First-principles data

formula	symmetry	system	theory	remark	result
ligand-exchange intermediate for TiF4(g) + Ga(CH3)3(g) → Ti(CH3)F3(g) + Ga(CH3)2F(g)	-	on the singlet surface, new bonds made with the old ones still present	ωB97X-D3(BJ)	-	Ga–F separation for the bond created by the reaction 1.93 angstrom; Ga-F Mayer bond order (bond formed by the reaction) 0.44
NbH2Cl3 + AlH3 → NbH3Cl2 + AlH2Cl (gas-phase ligand exchange)	-	-	ωB97X-D3(BJ)	-	first reactant's reacting Nb–Cl bond length 2.30 angstrom; Mayer bond order in reactant 1 of the Nb–Cl bond involved in the reaction 1.08; Hirshfeld atomic charge on niobium in reactant 1 0.67 e; d(Al–H) of the reacting bond in the second reactant 1.59 angstrom; Mayer's bond order for the reacting aluminum-hydrogen bond in the second-listed reactant 0.95; Hirshfeld charge of the aluminum atom in the second reactant 0.49 e
hexagonal Ru	P63/mmc	gallium atoms randomly occupying ruthenium lattice sites, concentration of 3.1 per 100 host sites	DFT-PBEsol	-	root mean square deviation (RMSD) of atomic positions from the lattice sites 0.02 angstrom; peak principal strain w.r.t. the perfect crystal of equal volume, any cell, error up to 2 percentage points 0.2 %
aqueous cleavage of the Si-O bond of Si(OSiH3)2(O⁻)-OSiH3 (a cluster model of SiO2 in an alkali) by H3PO4	-	3 additional explicit water molecules, 1 M etchant, associative mechanism	ωB97M-V/SMD//B3LYP-D4	this method missed its lab check; the change with temperature is unreliable	Δ‡G at 80 °C (greatest increase from the reactants or any preceding local minimum) 55.0 kJ/mol; log10(k_Eyring/s⁻¹) per bond at 80 °C with 1 mol/L etchant 4.7; Δ‡G at 160 °C (greatest increase from the reactants or any preceding local minimum) 57.0 kJ/mol; log10(k_Eyring/s⁻¹) per bond at 160 °C with 1 mol/L etchant 6.1